Computed values

| crystal | system | method | remark | Et − Ev (+1/0), 4H-SiC [eV] | Et − Ev (0/-1), 4H-SiC [eV] |
|---|---|---|---|---|---|
| C-site vacancy in the interface region of SiO2 on a 4H-SiC(11-20) substrate | in 4H-SiC, 0.7 Å from interface 1, site coordinated by 4 Si | HISS | one site in one model; the defect moves or rebonds away from this site; includes a wider rearrangement of the stack; the same calculation in HSE06 missed its lab check | 1.93 | 3.28 |